Calculated properties

According to r2SCAN+SOC, a neutral V_Zr center in Zr₄Bi₃ (I4̄3d, #220) (28-atom supercell, Zr-rich conditions) (remark: doubtful: it includes the strain energy of another functional's geometry) has a formation energy of 0.5 eV.
According to r2SCAN, the (1 0 1) surface of Zr₄PtAg (P4/mmm, #123) (d_slab = 9.5 Å) has a surface energy γ of 1.9 J/m².
According to HSEsol, ordered Hf₀.₇₅Ti₀.₂₅N (C2/m, #12) has a D(E) averaged from about 0.4 eV below to about 0.4 eV above EF of 0.296 states/eV per atom.
According to MACE-MPA-0 (machine-learned potential), an Al_Ge center in BaZrGeO₅ (C2/c, #15) (site fraction 1/4) has a substitution energy of -1.8 eV.